First-principles data

gaseous Sn(hmds)(OH), name: (bis(trimethylsilyl)amido)(hydroxo)tin by ωB97M-V//ωB97X-D3(BJ) → Sn 5p character of the added electron's orbital in the geometry-optimised anion 89 %, r_rms (added-electron orbital, anion at its optimized geometry) 2.1 Å